Simulation summary

OFR2 gives a Cd-on-Sb substitution (CdSb) in zirconium aluminum tin antimonide Zr₁₀AlSnSb₄ (I422) (12.5% Cd) a density of states within about 0.4 eV of the Fermi level of 0.767 states/eV per atom. HISS gives W₂S₃Te (C2/m) a mean electron mass of 0.51 electron masses. r²SCAN+D3(BJ) predicts that the (010) surface of Rb4Au2O (C2/m) (6.5 Å film) has an ionization potential of 2.96 eV. r²SCAN predicts that the (112̄0) facet of Pt-Pd-Au compound PtPd₂Au (C2/m) (8.3 Å film) has a mean distance to the nearest neighbour of 2.703 Å, a distance between the film's outermost nuclei of 7.178 Å and a shortest distance between two atoms of 2.580 Å. PET-OMat-S (machine-learned potential) gives a neutral Ti-on-Ni antisite (TiNi) in Ti-Ru-Ni-Al compound TiRuNiAl (F4̄3m) (32-atom cell, from the pure elements) a defect formation energy of 0.79 eV. r²SCAN gives Cd substituting for Al in Ti3AlB4 (Pmmm) (1 in 4) a density of states within about 0.4 eV of the Fermi level of 0.349 states/eV per atom. mBEEF predicts that a Mo-on-Ge substitution (MoGe) in L12 Ni₃Ge (Pm3̄m) (11.1% Mo) has a density of states within about 0.4 eV of the Fermi level of 0.630 states/eV per atom. LDA gives the thallium cadmium antimonide Tl₃CdSb (P2₁/m) a density of states within about 0.4 eV of the Fermi level of 0.431 states/eV per atom. GGA-PBEsol gives a neutral Rh-on-Mg antisite (RhMg) (next to 8 Mg and 2 Rh) in Mg-La-Rh compound Mg₉LaRh₃ (P1̄) (26-atom cell, from the pure elements) a defect formation energy of -0.69 eV. GGA-PBEsol gives a Ba-on-La substitution (BaLa) in MgLa₂GeO₆ (R3̄) (1 in 6) (remark: doubtful: the moment doesn't fit the electron count, so bands are partly filled on this k-mesh) a net spin moment of the cell of 0.866 μB and a largest spin moment on one atom of 0.142 μB. HSE06+D3 gives a sheet of Na2PdCl6 (R-3) (4 layers) a mean distance to the nearest neighbour of 2.418 Å. LDA gives a film, in (101) orientation, of Sr-Ru-Ga compound SrRuGa (about 8 Å thick (on the ordered crystal's own axes), with Sn for the outermost Ga) a work function of 4.19 eV.